Computed values

crystal  symmetry  theory  result
RbTi2O2F5  Pmm2  r2SCAN  net moment 0.00 μB/atom
GaHgMg2  Fm-3m  PBEsol, harmonic  lowest optical phonon at Γ (negative if imaginary) by PBEsol 83 cm⁻¹; highest phonon at Γ without the LO shift by PBEsol 197 cm⁻¹; lowest phonon among the waves that double the cell (negative if imaginary) by PBEsol -1 cm⁻¹; top of the phonon spectrum by PBEsol 229 cm⁻¹